DFT results

With r²SCAN+rVV10, we obtain for orthorhombic CdBiSe₂Br (No. 62) a G of 17 GPa and a Young's modulus E of 46 GPa.